Calculated properties

[r2SCAN+rVV10] Pca2_1 HfO2 (001) slab in vacuum (6 cation layers), 1 H2O added per 26 Å² cell on each of the two surfaces, polar c axis, (+) and (−) faces those of the as-cut slab (remark: not checked against measurements; the film left that phase as it relaxed, and what it became depends on the search): mean cation–O bond length for 2-coordinate O on the negatively polarized surface = 1.96 Å, average Bader charge of 2-fold cation-coordinated oxygen at the negatively polarized surface = -1.22 e, mean cation–O bond length for 4-coordinate O on the negatively polarized surface = 2.19 Å, average Bader charge of 4-fold cation-coordinated oxygen at the negatively polarized surface = -1.36 e, ⟨d(M–OH)⟩ for OH bound to 1 cation on the P− face = 2.03 Å, average Bader charge qB of OH attached to 1 cation on the negatively polarised face = -0.66 e